Calculations on cubic BeMg₃Te₄ (space group No. 215) with r²SCAN yield an average volume per atom of 30.8 Å³/atom.
With HISS, we obtain for trigonal SrPtWO₆ (space group No. 149) a calculated energy band gap of 4.22 eV.
Calculations on zinc-blende Si₀.₅Ge₀.₅ (space group No. 216) (P = 4.5 GPa) with r²SCAN yield a GH of 67.08 GPa, an E_VRH of 165.5 GPa, an elastic constant C11 of 168.7 GPa, an elastic constant C12 of 70.85 GPa and an elastic constant C44 of 82.86 GPa.
With r2SCAN+D3(BJ), we obtain for monoclinic ordered Zr₀.₅Ti₀.₅Te₂ (space group No. 10) (-2% uniaxial deformation along [001]) (remark: doubtful) a density of states within about 0.2 eV of the Fermi energy of 0.302 states/eV per atom.